Calculated properties

When Ta(C<sub>2</sub>H<sub>5</sub>)F<sub>4</sub> on Al-terminated Al<sub>3</sub>Ta(110) is calculated with RPBE//rev-vdW-DF2 (remark: the same calculation in rev-vdW-DF2 missed its lab check; some starts fell apart, so it may be short-lived), the formation energy referenced to solid Ta and gas-phase CH<sub>4</sub>, HF and H<sub>2</sub> is -3.10 eV.
We ran a collision-limit estimate on ωB97M(2)//PBE0-D3(BJ) on the gas-phase reaction PH2(OH) → PH2 + OH (remark: not checked against measurements) and found that its log10 of an upper bound on the high-pressure rate constant in s⁻¹ at 200 °C is -23.8, its log10 of an upper bound on the high-pressure rate constant in s⁻¹ at 300 °C is -16.6 and its log10 of an upper bound on the high-pressure rate constant in s⁻¹ at 400 °C is -11.5.
When the gas-phase dissociation Ru(cod)⁺ → Ru⁺ + cod (cod: 1,5-cyclooctadiene) is calculated with ωB97M-V//ωB97X-D3(BJ) (remark: not checked against measurements; far from the other functionals; an atom's spin-orbit lowering may be too small), the dissociation energy at 0 K is 3.70 eV.
We ran rev-vdW-DF2 on the reaction Ru(acac)3* → Ru(CH3C(O)CHC(CH2)O)(acac)2* + H* on Ru(0001) precovered with 5.7 NH per nm² (1.59 nm² cell, acac: acetylacetonate) and found that its breaking C-H bond distance at the TS is 1.44 Å, its ν<sub>imag</sub> of the transition state (magnitude, slab frozen) is 845 1/cm and its net charge on the adsorbate at the saddle point (Bader partitioning) is -1.35 e.